clean Ru(0001) surface, reaction HfCp(OMe)3 → C8H13HfO3* + H* (by C-H scission; HfCp(OMe)3 = (cyclopentadienyl)trimethoxohafnium) at a full inhibitor layer of acetic acid (bound by AcOH → C2H3O2* + ½ H2; 7.6 per nm²), less one molecule per cell,, 1.57 nm² cell
functional: r2SCAN+rVV10
remark: not checked against measurements
ETS − E(separated reactants): 0.68 eV
activation barrier relative to the adsorbed state: 1.55 eV
change in transition-state energy due to the inhibitor (inhibited − uninhibited, most favorable site on each): 3.16 eV
reaction energy from the separated reactants to the adsorbed products: 0.23 eV